| formula | space group | method | bulk modulus [GPa] |
|---|---|---|---|
| Zn3Se2Te | Imm2 | PET-MAD-S 1.6 (machine-learned potential) | 55 |